First-principles data

Compound & Space group & Method & Elastic Debye temperature [K] \\
\hline
IrPTe & Pmn21 & GGA-PBEsol & 371.2 \\
Ga$_2$AlPBi$_2$ & Imm2 & GGA-PBEsol & 225.1 \\